{"compound": "Na6AsPO8", "space_group": "P23", "system": "at 2.5 GPa", "method": "mBJ", "electron band mass [m0]": 0.74}